Simulation summary

Crystal & Symmetry & Case & Method & Result \\
\hline
tetragonal InAuNi2 & I-4m2 & - & r2SCAN & lattice constant a 3.836 Å; lattice constant c 7.857 Å; density 12.33 g/cm³; mean distance to the nearest neighbour 2.713 Å; shortest distance between two atoms 2.713 Å \\
tetragonal Sn3AuSb2 & I4/mmm & - & r2SCAN & lattice constant a 4.241 Å; lattice constant c 17.94 Å \\
LaPd2Al4Si & P4/nmm & Ga substituting for Si, 1 in 4 & r2SCAN & lattice constant a 5.984 Å; lattice constant c 8.313 Å; mean distance from the doped site to its 5 nearest neighbours 2.635 Å; change in volume per atom 0.528 % \\
trigonal Zn2CaBaGe2 & P-3m1 & - & PBEsol & lattice constant a 4.332 Å; lattice constant c 8.723 Å; density 5.310 g/cm³; mean distance to the nearest neighbour 2.766 Å; shortest distance between two atoms 2.503 Å \\
tetragonal Ni8Ge & I4/mmm & - & r2SCAN & lattice constant a 7.404 Å; lattice constant c 3.528 Å \\
orthorhombic Ru5Si3 & Pbam & - & r2SCAN & lattice constant a 5.240 Å; lattice constant b 9.793 Å; lattice constant c 4.022 Å \\
NbWCrN3 & Cm & Fe substituting for Cr, 1 in 4 & PBEsol & lattice constant a 5.017 Å; lattice constant b 2.870 Å; lattice constant c 8.348 Å; mean distance from the doped site to its 5 nearest neighbours 2.112 Å; change in volume per atom 0.128 % \\
rhombohedral Ga6InP7 & R3 & - & HSE06 & lattice constant a 10.34 Å; lattice constant c 9.573 Å \\
tetragonal Al3NiPtRh & P4mm & - & r2SCAN & lattice constant a 2.938 Å; lattice constant c 9.128 Å \\
Cu2Sb-type AlMnGe & - & Li-for-Al substitution (Li_Al), 1 in 8 & r2SCAN & lattice constant a 3.825 Å; lattice constant c 6.023 Å; mean distance from the doped site to its 9 nearest neighbours 2.672 Å; change in volume per atom -1.064 % \\
triclinic Sn3Ti2Se10 & P-1 & Al-for-Sn substitution (Al_Sn) (site 2 of 2), 1 in 6 & rVV10 & lattice constant a 3.778 Å; lattice constant b 9.058 Å; lattice constant c 11.68 Å; mean distance from the doped site to its 6 nearest neighbours 2.609 Å; change in volume per atom -1.706 % \\
tetragonal Pd3Ca4Sb8 & P-4m2 & Cd-for-Pd substitution (Cd_Pd) (site 2 of 3), 1 in 6 & r2SCAN & lattice constant a 4.462 Å; lattice constant c 19.84 Å; mean distance from the doped site to its 4 nearest neighbours 2.834 Å; change in volume per atom 0.843 % \\
BaSnBi2 & Cmcm & - & r2SCAN & lattice constant a 4.898 Å; lattice constant b 12.59 Å; lattice constant c 9.170 Å; density 7.918 g/cm³; mean distance to the nearest neighbour 3.305 Å; shortest distance between two atoms 3.187 Å \\
orthorhombic SnPb6S7 & Immm & - & r2SCAN & lattice constant a 4.209 Å; lattice constant b 5.955 Å; lattice constant c 29.47 Å \\
orthorhombic AlInPAs & Pmn21 & Sn-for-In substitution (Sn_In), 25% Sn & r2SCAN & lattice constant a 4.090 Å; lattice constant b 8.267 Å; lattice constant c 5.794 Å; mean distance from the doped site to its 4 nearest neighbours 2.643 Å; change in volume per atom 1.251 % \\
1T-PdTe2 & - & Ca-for-Pd substitution (Ca_Pd), 1 in 9 & r2SCAN & lattice constant a 4.157 Å; lattice constant c 5.371 Å; mean distance from the doped site to its 6 nearest neighbours 3.104 Å; change in volume per atom 7.353 % \\
AlB2-type NbB2 & P6/mmm & Y substituting for Nb, 4.17% Y & r2SCAN & lattice constant a 3.106 Å; lattice constant c 3.348 Å; mean distance from the doped site to its 12 nearest neighbours 2.494 Å; change in volume per atom 0.984 % \\
chalcopyrite CdSiP2 & - & Mn-for-Si substitution (Mn_Si), 1 in 10 & r2SCAN & lattice constant a 5.686 Å; lattice constant c 10.56 Å; mean distance from the doped site to its 4 nearest neighbours 2.306 Å; change in volume per atom 0.472 % \\
Cu2HgBr3I & P1 & - & r2SCAN & lattice constant a 5.968 Å; lattice constant b 5.969 Å; lattice constant c 7.013 Å \\
cubic Al2CuNi & Fm-3m & - & r2SCAN & lattice constant a 5.810 Å; density 5.969 g/cm³; mean distance to the nearest neighbour 2.516 Å; shortest distance between two atoms 2.516 Å \\
B1 ZrC & - & Ce-for-Zr substitution (Ce_Zr), 1 in 16 & r2SCAN & lattice constant a 4.743 Å; mean distance from the doped site to its 6 nearest neighbours 2.429 Å; change in volume per atom 2.005 % \\
FeBi2F8 & C2/m & - & HSE06 & lattice constant a 9.987 Å; lattice constant b 7.340 Å; lattice constant c 4.774 Å; density 6.320 g/cm³; mean distance to the nearest neighbour 2.106 Å; β of the conventional cell 110.0 ° \\
orthorhombic MoWTi2Se8 & Imm2 & - & r2SCAN+D3(BJ) & lattice constant a 3.382 Å; lattice constant b 25.71 Å; lattice constant c 5.859 Å \\
β-ZnP2 & P21/c & Ga substituting for P (site 3 of 4), 1 in 16 & r2SCAN & lattice constant a 8.829 Å; lattice constant b 7.410 Å; lattice constant c 7.555 Å; mean distance from the doped site to its 4 nearest neighbours 2.543 Å; change in volume per atom 2.034 % \\